| Compound | Space group | Method | Remark | Energy of formation [eV/atom] |
|---|---|---|---|---|
| cubic TiNbMoIr | F4̄3m, no. 216 | BEEF-vdW | - | -0.52 |
| trigonal Zr₃S₄Te₂ | P3m1, no. 156 | r2SCAN | doubtful: it includes the strain energy of another functional's geometry | -1.55 |